First-principles data

According to r2SCAN molecular dynamics, the Sb PKA in gallium(III) antimonide [F-43m, no. 216] (4 Ga nearest neighbours, 144-atom supercell at 0 K, initial velocity ~3° from [100] and 52° from the vector to one of those neighbours, aimed to miss the Ga atom 4.7 Å ahead by 2.0 Å) (remark: not checked against measurements; the atoms were still rearranging at a trajectory's end) has a minimum recoil energy to leave any persistent lattice defect of 12.5 eV and a displacement threshold energy Ed for creating a Frenkel pair of any atom of 13.7 eV.
According to r2SCAN molecular dynamics, a recoiling W atom in WS2 (2H polytype, bonded to 6 S, 150-atom cell at 0 K, at r2SCAN+rVV10's lattice, kicked along [0.69 0.31 -1 -0.51], 31° from pointing at a bonded neighbour, on a line that passes 1.2 Å from the S atom 2.1 Å ahead) (remark: not checked against measurements) has a minimum recoil energy to leave any persistent lattice defect of 16.4 eV and a displacement threshold energy Ed for creating a Frenkel pair of any atom of 16.4 eV.
According to r2SCAN molecular dynamics, the In PKA in ordered In0.5Ga0.5As (CuAu-ordered zinc blende, PKA bonded to 4 As, 144-atom supercell, 0 K, recoil along [1 0.68 -0.52], 62° from the nearest bond direction, impact parameter 1.3 Å to the As atom 4.7 Å ahead) (remark: not checked against measurements) has a minimum recoil energy to leave any persistent lattice defect of 10.4 eV and a displacement threshold energy Ed for creating a Frenkel pair of any atom of 10.4 eV.
According to r2SCAN molecular dynamics, the N PKA in boron nitride [F-43m, no. 216] (T = 0 K, 184 atoms, CN = 4 (B), initial velocity along [-0.2 -1 -0.57], 29° off the PKA→bonded neighbor vector, impact parameter b = 0.8 Å to B 1.4 Å ahead) (remark: not checked against measurements) has a minimum recoil energy to leave any persistent lattice defect of 34.2 eV and a displacement threshold energy Ed for creating a Frenkel pair of any atom of 34.2 eV.
According to r2SCAN molecular dynamics, the F PKA in aluminum trifluoride (α-AlF3, 2-fold coordinated by Al, 176-atom supercell at 0 K, recoil along [0.7 0.3 -1 0.95], 28° from the nearest bond direction, impact parameter 0.8 Å to the F atom 5.0 Å ahead) (remark: not checked against measurements) has a minimum recoil energy to leave any persistent lattice defect of 41.0 eV and a displacement threshold energy Ed for creating a Frenkel pair of any atom of 41.0 eV.